{"compound": "KCaBe2(BO3)2F", "space_group": "P-31c", "method": "DFT-r2SCAN", "in-plane (ab) electron effective mass [m_e]": 0.69, "electron effective mass along the c axis [m_e]": 0.45}
{"compound": "Na5MoO4N", "space_group": "Cmcm", "method": "DFT-r2SCAN", "average atomic basin volume of sodium from Bader analysis [Å^3]": 8.8, "average atomic basin volume of molybdenum from Bader analysis [Å^3]": 10.7, "average atomic basin volume of oxygen from Bader analysis [Å^3]": 17.6, "average atomic basin volume of nitrogen from Bader analysis [Å^3]": 25.0}